binary-encounter-Bethe (BEB) theory on G0W0 levels//ωB97X-D3(BJ) predicts that gaseous Si(NMe2)(OH) (name: (dimethylamido)(hydroxo)silicon) (remark: not checked against measurements) has an electron-impact ionization rate constant (Maxwellian EEDF, T_e = 2 eV) of 5.1e-16 m³/s, an electron-impact ionization rate constant (Maxwellian EEDF, T_e = 3 eV) of 3.5e-15 m³/s, an electron-impact ionization rate constant (Maxwellian EEDF, T_e = 5 eV) of 2e-14 m³/s and an electron-impact ionization rate constant (Maxwellian EEDF, T_e = 10 eV) of 9.9e-14 m³/s.

HISS predicts that a Fe_Ga-H_i pair in beta-Ga2O3 (Ga site with 6 O ligands, mean bond length 2.00 Å, net spin moment 4 μB when the charge is +2 and 5 μB when it is +1) (remark: the pair isn't bound at some charges; such barriers missed their lab check, and real ones can be far lower) has a classical electron capture barrier at charge +2 from the configuration coordinate diagram of 1.93 eV.

LC-ωPBE-D3(BJ)/SMD//B3LYP-D4 predicts that Ti-N bond rupture in aqueous solution for the cluster TiF3-NH2 (model of the oxidized Ti nitride surface) attacked by HO2⁻ with its O-O bond left intact (plus 3 explicit H2O, etchant conc. 1 M, route beginning with attachment of the incoming group to the metal) (remark: this method missed its lab check; the metal has fewer neighbors than in many solids, so may react far more easily than its film; the metal may hold too few waters; ωB97M-V's barriers on metals are below measured ones) has a Δ‡G at 25 °C (greatest increase from the reactants or any preceding local minimum) of 39.8 kJ mol⁻¹ and a log10(k_Eyring/s⁻¹) per bond at 25 °C with 1 mol/L etchant of 5.8.

HSE06 predicts that a Cl_O-Mg_Al pair in α-Al2O3 [R-3c, rhombohedral] (charge +1, spin 1/2, about C1 symmetry, nucleus: Al with 5 O at 1.77 to 2.02 Å and 1 Cl at 2.26 Å, 2.02 Å from the atom with the most spin) (remark: this charge is never the stable one; the isotropic part lacks core polarization) has a principal ²⁷Al hyperfine coupling of smallest magnitude of -8.29 MHz, an aluminum-27 A-tensor principal value ranked second by magnitude of -10.5 MHz and a largest-magnitude principal value of the ²⁷Al hyperfine tensor of -10.9 MHz.